At the r2SCAN meta-GGA level, Zr2TaSn [Cmcm, orthorhombic] shows an average volume per atom of 21.0 Å^3/atom.